Calculations on ZnSnF6 (zinc hexafluorostannate) [Pm, #6] (+1% (100) biaxial strain) with PBE+D3(BJ) (remark: doubtful) yield a hole effective mass (harmonic mean over directions) of 8.807 mₑ.
Calculations on ordered In0.75Ga0.25P [Cm, #8] with DFT-PBEsol yield a hole effective mass (harmonic mean over directions) of 0.134 mₑ.
Calculations on YCl3 (yttrium chloride) [P63/m, #176] (-1.6% strain applied along the [0001] axis) with DFT (r2SCAN) (remark: doubtful) yield a hole effective mass (harmonic mean over directions) of 1.285 mₑ.
With DFT-PBEsol, we obtain for Ge3Si3N8 [P-6] (+1.5% biaxial strain in the (0001) plane, other dimensions held) (remark: doubtful) a hole effective mass (harmonic mean over directions) of 2.973 mₑ.
Calculations on MgHfO3 [Cmce] with LDA+U yield a hole effective mass (harmonic mean over directions) of 1.415 mₑ.
Calculations on α-GeTe [R3m] with DFT-PBEsol yield a hole effective mass (harmonic mean over directions) of 0.138 mₑ. Measurements on it find a hole mass of 0.3 m_e (2e+20 carriers per cm³, density-of-states).
Calculations on SrSc2Si2 [P4mm] with DFT-PBE yield a hole effective mass (harmonic mean over directions) of 0.836 mₑ.
With DFT (r2SCAN), we obtain for Rb3Sb2Cl9 [P321, #150] (lattice parameters set to Cs3Sb2Cl9 values) a hole effective mass (harmonic mean over directions) of 0.791 mₑ.
Calculations on Hf3SnO8 [P-43m, #215] with DFT-PBEsol (remark: doubtful) yield a hole effective mass (harmonic mean over directions) of 1.596 mₑ.
With DFT-PBEsol, we obtain for ordered Hf0.75Zr0.25O2 [Amm2, #38] (remark: doubtful) a hole effective mass (harmonic mean over directions) of 1.216 mₑ.
With DFT-PBE, we obtain for norsethite BaMgC2O6 [R-3m, #166] (+2.25% (10-10) biaxial strain) (remark: doubtful) a hole effective mass (harmonic mean over directions) of 1.901 mₑ.
With DFT (r2SCAN), we obtain for LiInPCl [R3m, #160] (remark: doubtful) a hole effective mass (harmonic mean over directions) of 0.335 mₑ.
With r2SCAN+rVV10, we obtain for ordered WSe1.25Te0.75 [P3m1, #156] (-1.5% uniaxial deformation along [1-100], cell otherwise fixed) a hole effective mass (harmonic mean over directions) of 0.997 mₑ.
Calculations on InHF2 [P4/mmm, #123] (lattice parameters set to ScHF2 values) with DFT (r2SCAN) yield a hole effective mass (harmonic mean over directions) of 0.602 mₑ.
Calculations on B4AlNAs4 [R3m, #160] with GFN1-xTB (tight binding) yield a hole effective mass (harmonic mean over directions) of 0.318 mₑ, a modulus of rigidity (Hill average) of 103.0 GPa, an isotropic Young's modulus in the Voigt–Reuss–Hill (VRH) scheme of 249.7 GPa, an elastic stiffness coefficient c11 of 315.5 GPa and an elastic stiffness coefficient c12 of 69.27 GPa.
With DFT-PBE, we obtain for YSc6InN8 [C2/m] a hole effective mass (harmonic mean over directions) of 0.392 mₑ.
With DFT-PBEsol, we obtain for CHf2O6 [C222, #21] (remark: doubtful) a hole effective mass (harmonic mean over directions) of 2.529 mₑ.
Calculations on Ca2GeO4 (calcium orthogermanate) [Pbam, #55] with DFT-PBE yield a hole effective mass (harmonic mean over directions) of 1.972 mₑ, a modulus of rigidity (Hill average) of 70.10 GPa, an isotropic Young's modulus in the Voigt–Reuss–Hill (VRH) scheme of 177.4 GPa, a VRH Poisson's ratio of 0.265 and a speed of sound (longitudinal, polycrystalline) of 7.225 km/s.
With DFT (LDA), we obtain for Zr2Si2SO7 [Cm] a hole effective mass (harmonic mean over directions) of 1.566 mₑ.
Calculations on CsLiZnF4 [P4/mmm, #123] (at 8 gigapascals) with PBE+D3 yield a hole effective mass (harmonic mean over directions) of 1.341 mₑ.
With optB88-vdW, we obtain for In2GaYN4 [Pm, #6] (at 6 gigapascals) a hole effective mass (harmonic mean over directions) of 1.892 mₑ.
Calculations on HgZnS2 [P3m1] with rSCAN yield a hole effective mass (harmonic mean over directions) of 0.311 mₑ.
Calculations on InB2N3 [Amm2, #38] with DFT (LDA) (remark: doubtful) yield a hole effective mass (harmonic mean over directions) of 0.659 mₑ.
Calculations on CsGeI2Br [Pmmm, #47] (+1% (001) biaxial strain) with DFT-PBEsol yield a hole effective mass (harmonic mean over directions) of 0.323 mₑ, an energy relative to the unstrained structure of 0.959 meV atom⁻¹ and an average in-plane normal stress (+ tensile, − compressive) of 0.434 GPa.